Q: What does DFT-r2SCAN give for a neutral O vacancy (site 4 of 4) in NaNpCO5 (Pmn21) (32-atom cell) (remark: doubtful)?
A: The calculated largest energy gap near the Fermi level is 1.556 eV.